First-principles data

Calculations on a thin film exposing the (001) face of MgHf₄N₅ (about 9 Å thick ({100} on the underlying cubic axes), with Ca for the outermost Mg) with r²SCAN yield a calculated band-gap energy of 0.00 eV. Calculations on an atomically thin sheet of Pt₃SSe₂Te₃ (space group Cm, #8) (2 layers) with rVV10 (remark: doubtful) yield an E_vac − E_F of 5.52 eV. Calculations on a neutral boron interstitial defect in Co₂Ge (space group P4/nmm, #129) (24-atom cell) with PBEsol yield an average DOS within approximately ±0.4 eV of the Fermi level of 1.055 states/eV per atom, a spin polarisation near the Fermi level of -31.63 %, a net spin magnetisation per cell of 9.776 Bohr magnetons and a largest atomic spin magnetic moment of 1.223 Bohr magnetons. With HSE06, we obtain for MnGe (10-10) (space group P6/mmm, #191) (11.6 Å film) a magnetic moment of 1.57 μ_B/atom. Calculations on the (001) surface of Zr2Ti2N3 (space group C2/m) (10.2 Å film) with PBEsol yield a surface formation energy of 2.21 J/m2. Calculations on a silver dopant on a mercury site in B2 CaHg (1 in 16) with SevenNet-0 (machine-learned potential) yield a ΔE_sub of 0.40 eV. Calculations on half-Heusler ZrNiGe (1 1 0) (space group F-43m, #216) (8.2 Å film) with HSE06 yield a calculated minimum direct energy gap of 0.500 eV. Calculations on the (100) surface of BaAl2S4 (space group P4/nbm) (11.5 Å film) with r²SCAN+SOC yield an E_vac − E_CBM of 2.52 eV. With HSE06+D3(BJ), we obtain for ordered W₀.₂Mo₀.₈S₂ (space group Cm, #8) a calculated band-gap energy of 1.44 eV. Experimentally, W0.2Mo0.8S2 (alloy) has an optical gap of 1.82 eV (A exciton emission peak, exfoliated monolayer, photoluminescence). Calculations on LaYTa₂O₈ (space group C2, #5) with r²SCAN yield a volume of 13.1 Å³/atom. Calculations on the (010) surface of TlHgCl3 (space group Pnma) (6.4 Å film) with PBEsol yield an E_vac − E_VBM of 6.85 eV. Calculations on the (100) surface of TiAg4 (space group I4/m) (12.8 Å film) with vdW-DF-cx (remark: doubtful: it includes the strain energy of another functional's geometry) yield a surface formation energy of 2.00 J/m2.